Within DFT-PBEsol, neutral Sbᵢ in LaRhSb₂ (space group C2/m) (32 atoms/cell) is found to have a density of states within about 0.4 eV of the Fermi energy of 0.629 states/eV per atom.
the (001) Ge₂MoSi₄Ta₂ surface (space group C2) (thickness t = 6.6 Å) was studied in HISS+SOC (remark: doubtful: it includes the strain energy of another functional's geometry), where its surface energy σ equals 2.33 J/m2.
Within DFT-HSE06, the (001) AlO₃V surface (space group P2₁/m) (thickness t = 14.0 Å) (remark: not the ground state) is found to have a total magnetic moment per atom of 0.40 μB per atom.
Neutral V_{Se} (next to 1 Ca, 3 Sc and 2 Y) in CaSc₂Se₄Y (space group P2/m) (32 atoms/cell) was studied in r2SCAN+SOC, where its density of states within about 0.4 eV of the Fermi energy equals 0.519 states/eV per atom.
Br₅In₂K₃ (space group I4/mmm) was studied in DFT-PBEsol, where its second-order elastic constant C13 equals 5.98 GPa, its second-order elastic constant C33 equals 41.21 GPa, its second-order elastic constant C44 equals 3.64 GPa, its Poisson's ratio from the Hill-averaged bulk and shear moduli equals 0.317, its speed of sound (longitudinal, polycrystalline) equals 2.769 km/s and its polycrystalline transverse sound velocity equals 1.434 km/s.
Within OFR2, AlGaIn₈P₄Sb₆ (space group C2) (remark: doubtful: it includes the strain energy of another functional's geometry) is found to have an E_form of -0.20 eV/atom.
Na_{Sn} in strontium orthostannate (space group P4₂/ncm) (1/4 substitution) was studied in MACE-MPA-0 (machine-learned potential), where its energy of substitution equals 6.01 eV.
Within vdW-DF-cx, the (100) Ac₂H₄S₂Sr surface (space group I4/mmm) (thickness t = 8.3 Å) is found to have a calculated band gap of 1.50 eV.
K2As3 (space group Fmmm) was studied in DFT-HSE06, where its calculated widest DOS gap near the Fermi level EF equals 0.889 eV and its calculated highest occupied to lowest unoccupied eigenvalue gap equals 0.889 eV.
A neutral Bi-on-Pd antisite in Pt4Pd4Bi (space group I4/mmm) (27-atom cell, from the pure elements) was studied in DFT-HSE06 (remark: doubtful: it includes the strain energy of another functional's geometry), where its E_f equals 0.06 eV.
Cd₃Te₅Zn₂ (space group Cm) was studied in GAM, where its harmonic mean of the directional hole effective masses equals 0.163 m_0.
Neutral V_{Br} in BrK₃O (space group P4/mbm) (30 atoms/cell) was studied in optPBE-vdW, where its net spin magnetic moment per cell equals 0.979 μ_B and its largest single-site spin moment (m_max) equals 0.013 μ_B.
Within SG4, InOTi₃ (space group Cmcm) is found to have a density of states within about 0.4 eV of the Fermi energy of 0.668 states/eV per atom.
Within PET-OMat-S (machine-learned potential), a neutral Pt vacancy (next to 10 Ag and 2 Pt) in Pt2Ag3 (space group P2/m) (40-atom cell, Ag-rich) is found to have an E_f of 0.76 eV.
Within DFT-HSE06, La8PdSn2 (space group C2/m) (remark: doubtful: it includes the strain energy of another functional's geometry) is found to have an E_form of -0.52 eV/atom.
Within LAK, BLaS₃ (space group P2₁/m) (remark: doubtful: it includes the strain energy of another functional's geometry) is found to have an E_form of -1.56 eV/atom.